GaSiO3 [I41/a], (100) surface plane | DFT-r2SCAN | surface energy σ 0.92 J m⁻²
Ti3Co4Zn [R-3m], (10-10) surface | DFT-r2SCAN | surface energy σ 2.67 J m⁻²